Calculated properties

At the WC level, Cu$_{3}$TeS$_{3}$Cl in R3m ((0001) in-plane biaxial strain of +3%, no out-of-plane cell relaxation) shows an effective mass of electrons of 0.33 m₀. At the LDA level, Mo2SSe2Te in P3m1 (P3m1 order with 27% unlike pairs) (remark: doubtful: the gap is so narrow that the bands may be crossed or inverted) shows a calculated E$_{gap}$ of 0.1 eV. According to rev-vdW-DF2, InNaO in P4/mmm (-1% (001) biaxial strain) has a calculated E$_{gap}$ of 0.0 eV. At the PBEsol level, BaPbTi$_{2}$O$_{6}$ in P4/mmm (-1% (110) biaxial strain) shows a volume of 12 Å³ per atom. According to PBEsol, Pr$_{2}$MgSnO$_{6}$ in P4/mmm (at 10 gigapascals) has a volumetric change of -5.203 %. At the SevenNet-0 (machine-learned potential) level, Lu$_{2}$ScAlO$_{6}$ in I4/m (at 3 gigapascals) shows a volume of 11 Å³ per atom. At the PBEsol level, W$_{4}$Mo in C2/m (+1.6% (100) biaxial strain) shows a distance from molybdenum to the furthest atom in its first coordination sphere of 2.780 Å and an out-of-plane strain normal to (100) of -1.279 %. At the r2SCAN level, CaPbTi$_{2}$O$_{5}$S in Amm2 shows a calculated E$_{gap}$ of 2.0 eV.